formula  space group  theory  depth of the other spin channel's band edge below the valence band maximum [eV]  CBM offset between the two spin channels [eV]
CsKAgF6  C2  r²SCAN  1.03  0.32
rhombohedral Ag1 Co3 F12 Tl2  R3̄m  r2SCAN+U  0.04  0.15
RbSn2VF8  P-1  r2SCAN+U+rVV10  0.54  1.22
alpha-(O₂)AuF₆  -  r2SCAN+rVV10  0.03  0.67
rhombohedral CrCl₃  R3̄  r2SCAN+U+rVV10  0.56  0.93
monoclinic Ce1 K3 Pr2 Se6  C2/m  r2SCAN+rVV10  1.43  0.05
monoclinic Am2 Ba1 S8 Si2  Cc  r²SCAN  0.29  2.85
K2NiPuO6  I4/mmm  r2SCAN+U  0.36  1.43